Crystal, Symmetry, System, Functional, Remark, Result
Cu vacancy on Al/Cu-terminated D513 Cu2Al3(11-20), -, unreconstructed surface, r2SCAN + transition-state theory with r2SCAN vibrations, this method missed its lab check on pure metals' adatoms; this ideal face wouldn't be stable in equilibrium, "log10 D_defect (cm²/s) at 300 °C, ⊥ [001] -12.4; common logarithm of the surface mass-transport product δD (cm³/s) across [001] in stoichiometric material at 100 °C -32.3; common logarithm of the surface mass-transport product δD (cm³/s) across [001] in stoichiometric material at 300 °C -24.0; common logarithm of the surface mass-transport product δD (cm³/s) across [001] in stoichiometric material at 400 °C -21.7"
YAl3, P6_3/mmc, point defect Al_{i}, PBEsol + transition-state theory with r2SCAN vibrations, the same calculation in r2SCAN missed its lab check on diffusion in compounds, log10 of the basal-plane defect diffusion coefficient in cm²/s at 300 °C -2.5